DFT results

compound; symmetry; case; theory; remark; result
Ti2CN; I4_1/amd, no. 141; migration of the Pd_{Ti}–V_{Ti} pair, an ordered alloy; PBEsol on r²SCAN geometries; the same calculation in r2SCAN missed its lab check; activation energy for diffusion with a frozen-in vacancy concentration 3.58 eV
clean Al(111) surface; -; "C atom (in C12H10Co2O6; bonded to C, O and Co, and to Al of the surface; one of 2 alike) of reacted dicobalt hexacarbonyl tert-butylacetylene (rearranged), coverage 0.91 per nm²"; r²SCAN ΔSCF on r²SCAN+rVV10 geometries; "not checked against measurements; other products may be lower"; "core-level C 1s binding-energy shift (relative to C bonded to O and Co in gaseous CCTBA, a mean over 6 such atoms, after adding the adsorbate-free surface's work function) -4.20 eV; initial-state part of the C 1s shift (relative to C bonded to O and Co in gaseous CCTBA, a mean over 6 such atoms, after adding the adsorbate-free surface's work function) -1.43 eV; final-state (screening) part of the C 1s shift (relative to C bonded to O and Co in gaseous CCTBA, a mean over 6 such atoms, after adding the adsorbate-free surface's work function) -2.77 eV"